First-principles data

RbBrF2 (#194), -2% isotropic strain within the (0001) plane by HSE06+BSE → binding energy of the lowest direct exciton 3.582 eV, energy of the lowest bright exciton 3.323 eV